Calculated properties

Experimentally, PbSnO3 (phase not stated) has a density of 8.1 g/cm³. With DFT (PBEsol), we obtain for cubic perovskite lead metastannate a lattice constant a of 4.066 Å, a density of 9.234 g/cm³ and a mean distance to the nearest neighbour of 2.202 Å.